At the r2SCAN+rVV10 level, trimethylsilyl chloride on clean Ni(111) (molecularly adsorbed at 1.20 per nm²) shows a Bader net charge on the adsorbed molecule or its fragments of 0.00 e, a work function shift upon adsorption of -1.36 eV and a modulus of the adsorbate's Hirshfeld-projected spin magnetic moment of 0.02 μ_B.

According to rev-vdW-DF2, SiI₃ adsorbed on the Co/Si-terminated CoSi₂(110) surface (remark: some starts fell apart, so it may be short-lived) has a net adsorbate charge (Bader partitioning of the electron density) of -0.10 e, a change in work function due to adsorption of one adsorbate per 1.21 nm² of -0.08 eV and a highest harmonic wavenumber of the adsorbate of 387 cm⁻¹.

At the r2SCAN+rVV10 level, MeSH adsorbed on bare TiN(100) (coverage 0.86 per nm², intact) shows a Bader net charge on the adsorbed molecule or its fragments of -0.01 e and a work function shift upon adsorption of -0.35 eV.

According to r2SCAN+rVV10, NH₂ on the rutile SnO₂(110) facet, hydroxylated with 4.7 terminal and 4.7 bridging OH per nm² (molecularly adsorbed at 0.78 per nm²) (remark: at best metastable, as a reacted form is lower in r2SCAN+rVV10) has a Bader net charge on the adsorbed molecule or its fragments of 0.01 e, a vacuum level shift ΔE_vac due to adsorption of -0.18 eV and a modulus of the adsorbate's Hirshfeld-projected spin magnetic moment of 0.93 μ_B.

At the rev-vdW-DF2 level, O-precovered (10.9 nm⁻²), Al-terminated θ-CuAl₂(001) with adsorbed C₂H₅ (slab cell with a surface area of 1.46 nm²) (remark: the surface itself rearranges; an adsorbed state may be short-lived; the layer has a lower arrangement that the search missed; may include a further rebuilding of the surface) shows a net adsorbate charge (Bader partitioning of the electron density) of -0.70 e, an adsorbate-induced work function change of -0.10 eV and a highest harmonic wavenumber of the adsorbate of 2986 cm⁻¹.

According to rev-vdW-DF2, adsorbed CH₃CH₂CHC on Mo(110) (remark: some starts fell apart, so it may be short-lived) has a net adsorbate charge (Bader partitioning of the electron density) of -1.09 e, a change in work function due to adsorption of one adsorbate per 1.12 nm² of -0.40 eV and a highest harmonic wavenumber of the adsorbate of 3011 cm⁻¹.

According to r2SCAN+rVV10, Rh(111) with adsorbed OH and no other surface species or termination layer (molecularly adsorbed at 1.01 per nm²) has a Bader net charge on the adsorbed molecule or its fragments of -0.50 e, a work function shift upon adsorption of -0.45 eV and a modulus of the adsorbate's Hirshfeld-projected spin magnetic moment of 0.00 μ_B.

According to rev-vdW-DF2, adsorbed BH on Ir(211) has a net adsorbate charge (Bader partitioning of the electron density) of 0.16 e, a change in work function due to adsorption of one adsorbate per 1.09 nm² of 0.02 eV and a highest harmonic wavenumber of the adsorbate of 2445 cm⁻¹.

At the r2SCAN+rVV10 level, Ta(110) with adsorbed HCOOH and no other surface species or termination layer (molecularly adsorbed at 0.81 per nm²) shows a Bader net charge on the adsorbed molecule or its fragments of -1.26 e and a work function shift upon adsorption of -0.77 eV.

At the r2SCAN+rVV10 level, SiMe3(OMe) adsorbed on bare cubic TaN(100), distorted (coverage 0.65 per nm², intact) (remark: the thin slab distorts; the surface is metastable, as it has a lower form; at best metastable, as a reacted form is lower in r2SCAN+rVV10) shows a Bader net charge on the adsorbed molecule or its fragments of -0.04 e and a work function shift upon adsorption of -0.79 eV.

According to rev-vdW-DF2, SiOC(CH₃)(CHC(CH₃)(O))/Ru(101̄5) has a net adsorbate charge (Bader partitioning of the electron density) of -0.42 e, a change in work function due to adsorption of one adsorbate per 1.35 nm² of -0.25 eV and a highest harmonic wavenumber of the adsorbate of 3028 cm⁻¹.

According to rev-vdW-DF2, SiCl₂F* on Si-terminated TaSi₂(101̄2) has a net adsorbate charge (Bader partitioning of the electron density) of -0.46 e, a change in work function due to adsorption of one adsorbate per 1.53 nm² of 0.58 eV and a highest harmonic wavenumber of the adsorbate of 806 cm⁻¹.

At the rev-vdW-DF2 level, Ti(CH3)2Cp adsorbed on Si-terminated TiSi(210) (axes b < c < a) shows a net adsorbate charge (Bader partitioning of the electron density) of -0.15 e, a change in work function due to adsorption of one adsorbate per 0.97 nm² of -0.72 eV and a highest harmonic wavenumber of the adsorbate of 3154 cm⁻¹.

At the rev-vdW-DF2 level, Hf(NH)I₃ adsorbed on the Hf/N-terminated HfN(100) surface (remark: the program warned about an electronic state) shows a net adsorbate charge (Bader partitioning of the electron density) of -1.06 e, a change in work function due to adsorption of one adsorbate per 1.03 nm² of 0.84 eV and a highest harmonic wavenumber of the adsorbate of 3427 cm⁻¹.

According to rev-vdW-DF2, CH₃N(ads) on Si-terminated MoSi₂(112), tetragonal phase has a net adsorbate charge (Bader partitioning of the electron density) of -1.41 e, a change in work function due to adsorption of one adsorbate per 1.24 nm² of -0.32 eV and a highest harmonic wavenumber of the adsorbate of 3001 cm⁻¹.

According to r2SCAN+rVV10, Ta(NtBu)(NEt2)3 adsorbed on bare MgO(100) (coverage 0.57 per nm², intact) has a Bader net charge on the adsorbed molecule or its fragments of -0.14 e and a vacuum level shift ΔE_vac due to adsorption of -0.28 eV.

At the rev-vdW-DF2 level, Pt(CH₃)(CO) adsorbed on Si-terminated PtSi(011) (axes b < a < c) (remark: a pose with a barely broken bond is lower; some starts fell apart, so it may be short-lived) shows a net adsorbate charge (Bader partitioning of the electron density) of -0.45 e, a change in work function due to adsorption of one adsorbate per 1.58 nm² of -0.10 eV and a highest harmonic wavenumber of the adsorbate of 3063 cm⁻¹.

According to r2SCAN+rVV10, AlCl3 adsorbed on Ge(100)-(2×1), with one H on each dimer atom (coverage 0.78 per nm², intact) has a Bader net charge on the adsorbed molecule or its fragments of -0.04 e and a vacuum level shift ΔE_vac due to adsorption of 0.67 eV.

At the r2SCAN+rVV10 level, SiI4 adsorbed on amorphous HfO2 with 6.7 OH per nm² (coverage 0.84 per nm², intact) (remark: one small patch, and a learned potential made the glass; at best metastable, as a reacted form is lower in r2SCAN+rVV10) shows a Bader net charge on the adsorbed molecule or its fragments of 0.19 e and a vacuum level shift ΔE_vac due to adsorption of 1.55 eV.

According to rev-vdW-DF2, SiH₂ on Si-terminated C54-TiSi₂(111) has a net adsorbate charge (Bader partitioning of the electron density) of -0.10 e, a change in work function due to adsorption of one adsorbate per 1.36 nm² of -0.06 eV and a highest harmonic wavenumber of the adsorbate of 2104 cm⁻¹.

At the rev-vdW-DF2 level, BOCH(CH2N(CH3)2)(CH3) adsorbed on Cu(111) shows a net adsorbate charge (Bader partitioning of the electron density) of 0.07 e, a change in work function due to adsorption of one adsorbate per 0.9 nm² of -1.33 eV and a highest harmonic wavenumber of the adsorbate of 3031 cm⁻¹.

At the r2SCAN+rVV10 level, tBuNH2 adsorbed on bare α-Al2O3(0001) (molecularly adsorbed at 0.73 per nm²) shows a Bader net charge on the adsorbed molecule or its fragments of 0.03 e and a vacuum level shift ΔE_vac due to adsorption of -0.79 eV.

According to r2SCAN+rVV10, pyridine adsorbed on bare RuO2(110) (molecularly adsorbed at 0.85 per nm²) (remark: the slab's magnetism is unchecked; the slab's magnetism is probably much exaggerated) has a Bader net charge on the adsorbed molecule or its fragments of 0.18 e, a work function shift upon adsorption of -1.28 eV and a modulus of the adsorbate's Hirshfeld-projected spin magnetic moment of 0.01 μ_B.

At the rev-vdW-DF2 level, SiHBr2 adsorbed on Si-terminated ZrSi2(021) (axes c < a < b) shows a net adsorbate charge (Bader partitioning of the electron density) of -0.41 e, a change in work function due to adsorption of one adsorbate per 0.92 nm² of 0.00 eV and a highest harmonic wavenumber of the adsorbate of 1738 cm⁻¹.